Ac2CCl2 in R-3m by r2SCAN+D4, averaged at 300 K => mean hole mass 2.10 mₑ
LaPd3S4 in Pm-3n by r2SCAN, at 300 K with vibrations => volume at 300 K with vibrations by r2SCAN 19.55 Å³ per atom
hexagonal CsScCl3 in No. 194 by DFT-PBE => density 3.09 g/cm³, energy above competing phases 19 meV/atom, cohesive energy 3.85 eV/atom
orthorhombic NbSb in No. 63 by r2SCAN+rVV10 => density 8.18 g/cm³, cohesive energy 4.91 eV/atom, states at Fermi level 0.408 per eV per atom
cubic PtSbTe in No. 198 by DFT (r2SCAN) => width of the hyperbolic range of photon energy 0.00 eV, chroma C* 2, lightness L* 77, redness a* -1, yellowness b* -1, least plasma energy over polarisations 3.97 eV
trigonal Cu2MgS2 in No. 164 by DD-r2SCANH with spin-orbit coupling => excess of the least direct gap over the band gap by DD-r2SCANH 0.13 eV
AgH2F3 in Immm by r2SCAN+D4 => formation energy -1.47 eV/atom
cubic TiMo2Al in No. 225 by DFT (r2SCAN) => density 7.19 g/cm³, energy above competing phases 331 meV/atom, cohesive energy 4.86 eV/atom, states at Fermi level 1.43 per eV per atom